second configuration of the Cu Σ27(115) GB with interstitial S at site 3
functional: r2SCAN (CP2K, on a learned potential's structure, mesh ang: 29, transmission mesh ang: 130)
specific resistance AR: 0.658 fΩ m²

vacancy-containing Σ3(112) Cu grain boundary (small-volume atomic site vacant)
functional: r2SCAN (CP2K, on a learned potential's structure, mesh ang: 28, transmission mesh ang: 130)
specific resistance AR: 0.107 fΩ m²